Simulation summary

formula & case & theory & remark & energy of the same dissociation (from the separated reactants to its lowest product found, which may be bonded otherwise than in the equation) [eV] \\
\hline
hydroxylated hexagonal La2O3(0001), with 10.0 OH per nm² & etch step HF(g) → F (on 1 La) + H (on 1 OH), with the surface's La-O parted (HF splitting its H-F bond, starting over La and O), 1.20 nm² cell & rev-vdW-DF2//r2SCAN+rVV10 & not checked against measurements; other bonds change too; the surface has many forms, and lower ones may exist; the surface is metastable, as it has a lower form & -1.71 \\